DFT results

Q: What does rev-vdW-DF2 give for the reaction SiH3CH3* → CH3* + SiH3* on Si-terminated tetragonal MoSi2(112) precovered with 6.5 CH3 per nm² (simulation cell of 1.24 nm² in the surface plane) (remark: the layer has a lower arrangement that the search missed; the barrier may be far too high, as the path may not begin at the reactant's lowest pose; the surface itself rearranges; counts from the reactant's rearranged layer; the top may be too high, as its layer is in a higher form than the reactant's; may include a further rebuilding of the surface)?
A: The C-Si separation at the saddle point for the dissociating bond is 2.24 Å, the transition-state imaginary-mode wavenumber with immobile slab atoms, sign dropped is 235 cm^-1, the Q$_{ads}$^TS (Bader, net) is -0.20 e and the zero-point energy contribution to the forward activation barrier is -0.02 eV.

Task: estimate the rev-vdW-DF2 result for the reaction vtms* → Si(CH3)3* + CH2CH* on Al/Cu-terminated θ-CuAl2(101) (vtms: vinyltrimethylsilane, SiC5H12) (remark: the surface itself rearranges).
Answer: C-Si separation at the saddle point for the dissociating bond 2.52 Å, transition-state imaginary-mode wavenumber with immobile slab atoms, sign dropped 96 cm^-1, Q$_{ads}$^TS (Bader, net) -1.32 e and zero-point energy contribution to the forward activation barrier -0.02 eV

Task: estimate the rev-vdW-DF2 result for the step cyclo[C(CH$_3$)(SiI$_3$)CHCHCHCH]* → (C5H4CH3)* + SiI$_3$* on Si-terminated HfSi(210) (axes b < c < a) (remark: it probably has a faster way to split; further bonds break past the saddle).
Answer: C-Si separation at the saddle point for the dissociating bond 2.78 Å, transition-state imaginary-mode wavenumber with immobile slab atoms, sign dropped 158 cm^-1, Q$_{ads}$^TS (Bader, net) -1.24 e and zero-point energy contribution to the forward activation barrier -0.04 eV